compound, symmetry, system, theory, result
UPdIn, P-62m, "Pd-site Ni (next to 6 In and 3 U), 16.7% Ni doping", vdW-DF-cx, density of states within about 0.4 eV of the Fermi level 2.199 states/eV per atom; spin polarisation near the Fermi level 72.19 %; net spin moment of the cell 13.63 μB; largest spin moment on one atom 2.133 μB
BaAuAgGe2, I-4m2, "neutral Au self-interstitial, 25-site supercell", HSE06, density of states within about 0.4 eV of the Fermi level 0.297 states/eV per atom
beta-Cr2N, -, -, MVS, density of states within about 0.4 eV of the Fermi level 1.037 states/eV per atom
MgSc2Al9, P4/mmm, -, rVV10, density of states within about 0.4 eV of the Fermi level 0.386 states/eV per atom
Sc3Pt4In, R-3m, -, r²SCAN, density of states within about 0.4 eV of the Fermi level 0.487 states/eV per atom
Cu2O3, Cmmm, "neutral Cu interstitial, 30-atom cell", LDA, density of states within about 0.4 eV of the Fermi level 0.667 states/eV per atom; net spin moment of the cell 0.000 μB; largest spin moment on one atom 0.000 μB
Ir4SnPb3, Imm2, -, BEEF-vdW, density of states within about 0.4 eV of the Fermi level 0.590 states/eV per atom; energy of mixing from IrSn and IrPb in the P63/mmc structure 2.321 meV/atom
SrAg2GaGe, I4mm, -, vdW-DF3-opt1, density of states within about 0.4 eV of the Fermi level 0.413 states/eV per atom
ScHf3N4, Pm-3m, "neutral Hf vacancy defect, 32-site supercell", HSE06, density of states within about 0.4 eV of the Fermi level 0.191 states/eV per atom
InNiSn, F-43m, -, HSEsol, density of states within about 0.4 eV of the Fermi level 0.291 states/eV per atom
Ru3PtAl4, Pmmm, "Ga substituting for Al (next to 6 Al, 2 Pt and 6 Ru), 1 in 16", r²SCAN+D3(BJ)-ATM+SOC, density of states within about 0.4 eV of the Fermi level 0.497 states/eV per atom
Nb5Fe4Si4, I4/m, -, TM, density of states within about 0.4 eV of the Fermi level 0.676 states/eV per atom